First-principles data

crystal	symmetry	case	method	remark	highest zone-center phonon [cm⁻¹]
ordered In0.5Al0.5BP2	#25	P = 7.5 GPa	r2SCAN	without LO-TO splitting	695
C2Mo2TaV	#8	-	PBEsol	without LO-TO splitting	741
Br6GeK2Pb	#146	P = 3 GPa	r2SCAN	without LO-TO splitting	180
Co2Ta3W	#42	-	r2SCAN	without LO-TO splitting	353
C2SiZr3	#194	-	PET-MAD-S 1.6 (machine-learned potential)	without LO-TO splitting	625
ordered In0.5Al0.5N	#115	P = 3 GPa	PBEsol	without LO-TO splitting	643
BeZn4Se2Te3	Cm	at 3 GPa	r2SCAN	without LO-TO splitting	501
ordered Ba0.8Sr0.2O	#87	-	PBEsol	without LO-TO splitting	301
AlCo2La	#166	-	r2SCAN	without LO-TO splitting	388
Na2Bi2O2SSe	P4mm	-	r2SCAN	without LO-TO splitting	449
AgAlSe2	P42/m	-	WC	without LO-TO splitting	437
AsCuIn2Se2	#119	(001) in-plane biaxial strain of +3%, no out-of-plane cell relaxation	MACE-MPA-0 (machine-learned potential)	without LO-TO splitting	199
Al2CuNi	#156	-	PBEsol	without LO-TO splitting	361
AgAsMgO4	#63	-	r2SCAN+D3(BJ)	without LO-TO splitting	897
BaMgPd2Zn2	#164	-	r2SCAN	without LO-TO splitting	237
CdPb2SnTe4	#160	under uniaxial strain of -1% in the [0001] direction	PBEsol	without LO-TO splitting	129
Ba2GeO4	#139	-	PBEsol+D3	without LO-TO splitting	521
α-ThSi2-type Ge2La	-	-	r2SCAN	without LO-TO splitting	202
CuHfPdPt	#119	(001) biaxial strain, ε = +1.6%	r2SCAN	without LO-TO splitting	172
AlLu2O6Y	#148	-	r2SCAN	without LO-TO splitting	668
AlCl6Cs2Li	#225	-	r2SCAN+D4	without LO-TO splitting	332
ordered Ta0.5Nb0.5As0.5P0.5	#7	-	PBEsol	without LO-TO splitting	381
N4VW3	#6	-	PBEsol	without LO-TO splitting	701
half-Heusler MgPtSb	F-43m	-	PBEsol	without LO-TO splitting	241